Q: What does r²SCAN give for tetragonal Fe₂Mn₅Cr (I4/mmm)?
A: The theoretical band gap is 0.00 eV.

Task: estimate the r²SCAN result for orthorhombic W₃V₂Ta₃ (Immm).
Answer: nearest neighbours (V–W) 2.58 Å, nearest neighbours (Ta–V) 2.73 Å and nearest neighbours (Ta–W) 2.78 Å

Task: estimate the r2SCAN+rVV10 result for trigonal ordered NbTe₀.₅Se₁.₅ (P3m1).
Answer: mean Bader basin volume (Nb) 14.4 Å³, mean Bader basin volume (Te) 31.6 Å³ and mean Bader basin volume (Se) 27.1 Å³

Task: estimate the r2SCAN+rVV10 result for C8H16O5Sn (C2/c).
Answer: energy of formation -0.50 eV/atom

Task: estimate the r²SCAN result for trigonal VNbCaO₆ (P3̄1c).
Answer: bulk modulus 117 GPa

Q: What does r²SCAN give for orthorhombic VTi₂Sb (Ama2)?
A: The energy of formation is -0.37 eV/atom.

Task: estimate the r2SCAN+rVV10 result for rhombohedral Sn₂SrP₂ (R3̄m).
Answer: plasma frequency 0.36 eV, rms Fermi velocity 2.34 ×10⁵ m/s, resistivity times mean free path 969 ×10⁻¹⁶ Ω m², lowest plasma frequency 0.29 eV, highest plasma frequency 0.39 eV and resistivity times mean free path along best axis 862 ×10⁻¹⁶ Ω m²

Q: What does r²SCAN give for tetragonal SnAg₂Ca₅ (I4/mcm)?
A: The nearest neighbours (Ag–Ag) is 2.75 Å, the nearest neighbours (Ca–Ag) is 3.18 Å and the nearest neighbours (Ca–Sn) is 3.37 Å.